{"compound": "diamond (C)", "system": "Pdᵢ diffusion, path: the lowest for long-range travel, charge 0", "method": "r²SCAN", "remark": "a rival form or path lies close; this method missed its lab check", "migration barrier at a hydrostatic volume change of -1.5% [eV]": 4.172, "migration barrier at a hydrostatic volume change of +1.5% [eV]": 4.166, "migration barrier at -1% strain under uniaxial stress along [110] in the most favourable orientation [eV]": 3.931, "migration barrier at +1% strain under uniaxial stress along [110] in the most favourable orientation [eV]": 4.142}